Simulation summary

With DFT (LDA), we obtain for AgSbO₂ in Pmc2₁, no. 26 a formation energy of -0.80 eV atom⁻¹.
With DFT (LDA), we obtain for Fe₂OSe in R3̄m, no. 166 (remark: not the ground state; doubtful: it includes the strain energy of another functional's geometry) a formation energy of -0.38 eV atom⁻¹.
Calculations on Cr3FeSi4 in R3 with DFT (LDA) (remark: doubtful: it includes the strain energy of another functional's geometry) yield a formation energy of -0.34 eV atom⁻¹.
Calculations on Sr₂PbTiO₆ in Fm3̄m, no. 225 with DFT-PBEsol yield a formation energy of -2.47 eV atom⁻¹.
With PBE+U, we obtain for Mn₂Os₂O₉ in Fdd2, no. 43 a formation energy of -1.52 eV atom⁻¹.
With DFT-PBEsol, we obtain for Cu2AlInTe4 in I-4 a formation energy of -0.26 eV atom⁻¹.
Calculations on GaAlNAs in P3m1, no. 156 with LAK (remark: doubtful: it includes the strain energy of another functional's geometry) yield a formation energy of -0.39 eV atom⁻¹.
Calculations on Ru₄GeSi in P6̄m2, no. 187 with DFT-PBE yield a formation energy of -0.02 eV atom⁻¹.